Task: estimate the the study of adsorption in HSE06+D4 (starting from r2SCAN+rVV10's structures) result for a LaBi3O4Br4(001) slab (Amm2, no. 38) (remark: on one of two sides that nearly tie).
Answer: adsorption energy of CO by HSE06+D4 -0.30 eV

Q: What does the study of adsorption in HSE06+D4 (starting from r2SCAN's structures) give for a (10-10)-oriented surface of ZnO (zinc monoxide)?
A: The adsorption energy of CO by HSE06+D4 is -0.48 eV.